Compound	Space group	Case	Theory	Remark	Result
K2YSbTe4	P2/m	neutral Sb-on-Y antisite, 32-atom cell, from the pure elements	MACE-MPA-0 (machine-learned potential)	-	E_form 3.54 eV
(100)-oriented ordered Mg0.2Cd0.8O surface	I-4	15.7 Å thick	DFT-PBEsol	-	E_vac − E_CBM 5.62 eV
Mg2CdHgSe4	I-42m	-	DFT-HSE06	-	E_form -0.97 eV atom⁻¹
Ca2Pt3ZnSi4	P-4m2	neutral Zn-on-Si antisite (site 3 of 3), 40-atom cell, from the pure elements	OFR2	doubtful: it includes the strain energy of another functional's geometry	E_form 0.57 eV
IrCo14Ni	P4/mmm	Au at the Co position (site 5 of 5), 1 in every 28 substituted	DFT-PBEsol	-	D(E) averaged from about 0.4 eV below to about 0.4 eV above EF 1.191 states/eV per atom; spin polarization P close to the Fermi level -49.58 %; total spin magnetic moment of the cell 45.92 Bohr magnetons; largest local magnetic moment (spin contribution) 1.782 Bohr magnetons
BaSr3In2Ga2O10	P1	-	MACE-MPA-0 (machine-learned potential)	-	volume 15.5 Å^3/atom
barium yttrium oxide	Fd-3m	Ca at the Ba position, 1 in every 8 substituted	EV93	-	computed maximum gap around the Fermi energy 4.154 eV; computed gap between the highest occupied and lowest unoccupied levels 4.154 eV
Mg5Pd	P31m	Pt at the Pd position, 1 in every 12 substituted	DFT (LDA)	doubtful: it includes the strain energy of another functional's geometry	ΔE_sub -0.53 eV
Ta5Mo	C2/m	Sc at the Ta position (site 3 of 3), 1 in every 20 substituted	DFT-HSE06	-	D(E) averaged from about 0.4 eV below to about 0.4 eV above EF 0.818 states/eV per atom
(11-20)-oriented LaYCu2Si2 surface	P-3m1	4.1 Å thick	DFT-PBEsol	-	computed bandgap 0.00 eV
(100)-oriented ordered Mg0.5Zn0.5O surface	P4/nmm	6.0 Å thick	DFT-PBEsol	-	E_vac − E_CBM 3.93 eV
CrRh7	Fm-3m	neutral missing Cr atom, 32 atoms per supercell	DFT-PBEsol	-	D(E) averaged from about 0.4 eV below to about 0.4 eV above EF 1.138 states/eV per atom; spin polarization P close to the Fermi level 11.83 %; largest local magnetic moment (spin contribution) 1.911 Bohr magnetons
Y4AlS3	Cmmm	Ga at the Al position, 1 in every 4 substituted	DFT-HSE06	-	ΔE_sub -0.96 eV
(110)-oriented B2NP surface	Pmc2_1	7.5 Å thick	HSE12	-	computed bandgap 2.24 eV
Co3Ni5Cu2	P3m1	-	vdW-DF-C09	-	D(E) averaged from about 0.4 eV below to about 0.4 eV above EF 1.102 states/eV per atom; spin polarization P close to the Fermi level -64.05 %; largest local magnetic moment (spin contribution) 1.625 Bohr magnetons
La2Ti13Se12	P1	closely spaced dopants	DFT-r2SCAN	doubtful: the reference from which the result counts may be unsound	pair interaction energy (negative = attractive) 0.688 eV